Computed values

When In₃P₂Sb in I4̄m2 is calculated with HSE06 hybrid DFT, the computed band gap Eg is 0.62 eV.
When Sc₃Ni₂Zn in P4/mmm ((100)-plane biaxial strain: -1.2%) is calculated with WC, the computed band gap Eg is 0.00 eV.
When YNaSSe in Cmm2 (at the lattice parameters of YAgSSe) is calculated with HSE06 hybrid DFT, the computed band gap Eg is 2.87 eV.
We ran HSE06 hybrid DFT on Al₃BP₃As in Pmm2 ((001)-plane biaxial strain: -1%) and found that its computed band gap Eg is 1.26 eV.